DFT results

compound, space group, system, method, remark, result, lab value
AgNa₂VSe₄, "I4̄2m, No. 121", -, PBEsol, -, computed minimum direct energy gap 0.397 eV, -
C4H10N4S2, P-1, at 4 GPa, r2SCAN+D3(BJ), doubtful: the cell isn't fully relaxed, electron effective mass 2.29 m_0, -
thortveitite (Sc2Si2O7), C2/m, at 7.5 GPa, PBEsol, -, electron effective mass 1.85 m_0, -
Fe₈Ag, "I4/mmm, No. 139", "-3.6% biaxial strain in the (001) plane, other dimensions held", PBEsol, -, average nearest-neighbour interatomic distance 2.352 angstrom; shortest center-to-vertex distance in the Fe coordination polyhedron 2.264 angstrom; maximum distance from Fe to its first-shell neighbors 2.898 angstrom, -
SnMo₃Se₃Te₅, "P3m1, No. 156", -, optB88-vdW, doubtful: it includes the strain energy of another functional's geometry, formation enthalpy -0.2 eV atom⁻¹, -
W₃Ir, "Pm3̄n, No. 223", -, r²SCAN, -, "volumetric mass density 19.78 g cm⁻³; average nearest-neighbour interatomic distance 2.573 angstrom; cell length a 4.998 angstrom; ⟨dNN⟩ (W site, 14-fold coordination) 2.904 angstrom", -
zinc-blende indium monophosphide, -, +6.75% shear strain between [001] and [110], GLLB-SC, -, electron effective mass 0.07 m_0, "unstrained InP (F-43m): electron mass 0.079 m_e (298 K, density-of-states)"
Co₉Cu₅, "Amm2, No. 38", +3.6% biaxial strain in the (001) plane, PBEsol, -, cell length a 4.162 angstrom; cell length b 17.82 angstrom; lattice parameter c 4.208 angstrom; volumetric mass density 9.025 g cm⁻³; average nearest-neighbour interatomic distance 2.438 angstrom; shortest center-to-vertex distance in the Cu coordination polyhedron 2.439 angstrom, -